Simulation summary

Task: estimate the PET-OMat-S (machine-learned potential) result for Ru5Sn2Si [I4/mmm] (remark: doubtful: it relaxed to a cell whose proportions differ from the given one's by over 8%).
Answer: volume 15.2 Å³ per atom

Q: What does PBEsol give for Mn3Fe3PtCo [P4mm] (+1.5% biaxial strain in the (001) plane) (remark: doubtful)?
A: The strain normal to the (001) plane is -1.270 %.

Q: What does MACE-MPA-0 (machine-learned potential) give for Re3Si [Fm-3m] (on the lattice of Ti3Si)?
A: The longitudinal speed of sound in a polycrystal is 4.348 km/s, the transverse speed of sound in a polycrystal is 1.682 km/s and the elastic Debye temperature is 229.7 K.

Task: estimate the optPBE-vdW result for ScGe2BiS5 [R3m].
Answer: volume 24.0 Å³ per atom

Q: What does PBEsol give for HfZr4Zn [P4/mmm]?
A: The elastic constant C33 is 127.4 GPa, the elastic constant C44 is 49.34 GPa, the Poisson's ratio (Hill average) is 0.351, the longitudinal speed of sound in a polycrystal is 4.262 km/s, the transverse speed of sound in a polycrystal is 2.042 km/s and the elastic Debye temperature is 248.8 K.

Task: estimate the SOGGA result for Sr2Lu2O5 [P4/mmm] (remark: doubtful: the cell is unstable against strain in DFT).
Answer: elastic constant C11 149.7 GPa, elastic constant C12 163.4 GPa, elastic constant C13 64.54 GPa, elastic constant C33 133.3 GPa and elastic constant C44 32.47 GPa

Task: estimate the PBEsol result for PtAgF6 [R-3] (at 8 GPa).
Answer: volume 11.9 Å³ per atom

Task: estimate the PBEsol+D3(BJ) result for CdBi2S4 [R-3m] (+1.5% uniaxial strain along [1-100], other dimensions held).
Answer: calculated smallest direct gap 0.493 eV

Task: estimate the SCAN result for Li2LaRuO6 [Fm-3m].
Answer: formation energy -1.69 eV per atom

Q: What does PBEsol give for VMoNi8 [P4/m] (+0.8% uniaxial strain along [100])?
A: The volume is 11.0 Å³ per atom.

Q: What does SevenNet-0 (machine-learned potential) give for La5CSe4 [I4]?
A: The bulk modulus is 65 GPa.

Q: What does MACE-MPA-0 (machine-learned potential) give for K2CdGeO4 [I-4]?
A: The shear modulus (Hill average) is 15.17 GPa, the Young's modulus (Hill average) is 41.09 GPa, the elastic constant C11 is 98.62 GPa, the elastic constant C12 is 28.08 GPa, the elastic constant C13 is 42.97 GPa and the elastic constant C33 is 42.09 GPa.